First-principles data

When MgO$_{11}$P$_{4}$ (#64) is calculated with r²SCAN, the shortest P–O bond length is 1.45 Å and the shortest Mg–O bond length is 2.04 Å.

When K$_{3}$Pu$_{3}$S$_{8}$Sb (#166) is calculated with r²SCAN+rVV10, the shortest Sb–S bond length is 2.75 Å, the shortest Pu–S bond length is 2.76 Å and the shortest K–S bond length is 3.17 Å.

When C8H6N2O4 (C2221) is calculated with r²SCAN+rVV10, the shortest H–O bond length is 1.02 Å, the shortest C–H bond length is 1.08 Å, the shortest C–O bond length is 1.24 Å and the shortest C–N bond length is 1.35 Å.

When CoInSe$_{3}$Ta (#11) is calculated with r²SCAN, the shortest Co–Se bond length is 2.37 Å, the shortest Ta–Se bond length is 2.52 Å and the shortest In–Se bond length is 3.04 Å.

We ran r²SCAN on ErH₃O₃ (P6₃/m) and found that its shortest O–H bond length is 0.96 Å and its shortest Er–O bond length is 2.37 Å.

We ran r²SCAN on La3AlGe (Fmmm) and found that its distance between nearest aluminum atoms is 2.64 Å, its shortest La–Ge bond length is 3.14 Å and its distance between nearest lanthanum atoms is 3.17 Å.

When Ni15In4Si (P4/mmm) is calculated with r²SCAN, the distance between nearest nickel atoms is 2.41 Å, the shortest Ni–Si bond length is 2.41 Å and the shortest Ni–In bond length is 2.59 Å.

We ran r²SCAN on AlAu$_{4}$Zn$_{3}$ (#139) and found that its shortest Au–Al bond length is 2.72 Å and its shortest Au–Zn bond length is 2.72 Å.

When Cl$_{3}$PS$_{4}$Sn$_{3}$ (#146) is calculated with r²SCAN+rVV10, the shortest P–S bond length is 2.03 Å and the shortest Sn–Cl bond length is 2.50 Å.

When C$_{8}$H$_{6}$O$_{4}$S$_{2}$W (#2) is calculated with r²SCAN+rVV10, the shortest H–C bond length is 1.09 Å, the shortest C–O bond length is 1.14 Å, the distance between nearest carbon atoms is 1.36 Å, the shortest C–S bond length is 1.73 Å and the shortest W–C bond length is 2.02 Å.

We ran r²SCAN+rVV10 on FNTi (#59) and found that its shortest Ti–N bond length is 1.99 Å and its shortest Ti–F bond length is 2.02 Å.

We ran r²SCAN on KLa5S8 (I-4) and found that its shortest La–S bond length is 2.89 Å and its shortest K–S bond length is 3.07 Å.

When S$_{5}$Sr$_{4}$Y (#87) is calculated with r²SCAN+rVV10, the shortest Y–S bond length is 2.80 Å and the shortest Sr–S bond length is 2.94 Å.

We ran r²SCAN on C$_{2}$GdO$_{6}$Tl (#15) and found that its shortest C–O bond length is 1.26 Å, its shortest Gd–O bond length is 2.32 Å and its shortest Tl–O bond length is 2.85 Å.

We ran r²SCAN on ordered PtIn$_{0.5}$Ga$_{0.5}$ (#11) and found that its shortest Pt–Ga bond length is 2.53 Å and its shortest Pt–In bond length is 2.77 Å.

When K$_{2}$P$_{2}$Sn (#72) is calculated with r²SCAN+rVV10, the shortest Sn–P bond length is 2.53 Å and the shortest K–P bond length is 3.27 Å.

We ran r²SCAN+rVV10 on KNdS$_{2}$ (#166) and found that its shortest Nd–S bond length is 2.86 Å and its shortest K–S bond length is 3.20 Å.

We ran r²SCAN on LiMgPdSn (#216) and found that its shortest Li–Mg bond length is 2.80 Å, its shortest Mg–Pd bond length is 2.80 Å and its shortest Pd–Sn bond length is 2.80 Å.

When Sr2Pd3O8 (C2/m) is calculated with r²SCAN, the shortest Pd–O bond length is 1.98 Å and the shortest Sr–O bond length is 2.39 Å.

When C$_{17}$H$_{12}$N$_{2}$O (#2) is calculated with r²SCAN+rVV10, the shortest C–H bond length is 1.08 Å, the shortest C–N bond length is 1.16 Å, the shortest C–O bond length is 1.34 Å and the distance between nearest carbon atoms is 1.37 Å.

We ran r²SCAN on Au$_{3}$CaGa$_{3}$ (#11) and found that its shortest Au–Ga bond length is 2.57 Å and its shortest Ca–Au bond length is 3.04 Å.

We ran r²SCAN on BaGe$_{2}$PdRh (#119) and found that its shortest Pd–Ge bond length is 2.46 Å, its shortest Rh–Ge bond length is 2.46 Å and its shortest Ba–Ge bond length is 3.48 Å.

We ran r²SCAN+U on Ba$_{2}$Cu$_{2}$Cm$_{2}$Ti$_{2}$O$_{11}$ (#123) and found that its shortest Ti–O bond length is 1.85 Å, its shortest Cu–O bond length is 1.96 Å, its nearest-neighbour distance d(Cm–O) is 2.47 Å and its shortest Ba–O bond length is 2.79 Å.

We ran r²SCAN+U+rVV10 on Br$_{6}$Cs$_{2}$RbV (#225) and found that its shortest V–Br bond length is 2.54 Å, its shortest Rb–Br bond length is 3.16 Å and its shortest Cs–Br bond length is 4.04 Å.